1. In2CuMnS4 (space group I-42m, tetragonal), zinc-on-indium substitution (ZnIn), 1 in every 8 substituted: rMS-RPBEl (remark: doubtful: it includes the strain energy of another functional's geometry) ΔE_sub -1.41 eV
2. YSc3In2N6 (space group Pm, monoclinic), lead-on-indium substitution (PbIn) (site 2 of 2), 1 in every 4 substituted: DFT (LDA) (remark: doubtful: it includes the strain energy of another functional's geometry) ΔE_sub 2.65 eV
3. YSc2Al3N6 (space group P-3m1, trigonal), sulfur-on-nitrogen substitution (SN) (next to 6 Al), 1 in every 24 substituted: DFT-HSE06 (remark: doubtful: it includes the strain energy of another functional's geometry) ΔE_sub 1.22 eV
4. Cd6S5Se (space group R3), Ga substituting for Cd (site 1 of 4), 1 in 12: MACE-MPA-0 (machine-learned potential) ΔE_sub 0.32 eV
5. CaInB2O6 (space group R-3, rhombohedral), silicon-on-boron substitution (SiB), 1 in every 8 substituted: DFT-r2SCAN ΔE_sub -1.79 eV
6. V3Mo3B4 (space group C2, monoclinic), zirconium-on-vanadium substitution (Zr(V)) (12-fold site), 1 in every 9 substituted: DFT (LDA) (remark: doubtful: it includes the strain energy of another functional's geometry) ΔE_sub 1.47 eV
7. Co2Al5 (space group P6_3/mmc, hexagonal), platinum-on-cobalt substitution (PtCo) (12-fold site), 1 in every 8 substituted: DFT-PBEsol ΔE_sub -0.79 eV
8. Y3Sc4N7 (space group R-3m, rhombohedral), strontium-on-yttrium substitution (SrY) (site 1 of 2), 1 in every 9 substituted: DFT-HSE06 (remark: doubtful: it includes the strain energy of another functional's geometry) ΔE_sub 4.68 eV
9. Sc2InN3 (space group Pmmm, orthorhombic), cadmium-on-indium substitution (CdIn), 1 in every 4 substituted: optB86b-vdW (remark: doubtful: it includes the strain energy of another functional's geometry) ΔE_sub 1.53 eV
10. L12 CrPt3, gallium-on-platinum substitution (GaPt), 1 in every 24 substituted: DFT-r2SCAN (remark: doubtful) ΔE_sub -1.20 eV
11. Cu2ZnSiSTe3 (space group Cm, monoclinic), arsenic-on-tellurium substitution (AsTe) (site 1 of 2), 1 in every 12 substituted: DFT-r2SCAN ΔE_sub 0.57 eV
12. A15 Nb3Rh, titanium-on-niobium substitution (TiNb), 1 in every 24 substituted: r2SCAN+SOC ΔE_sub -0.35 eV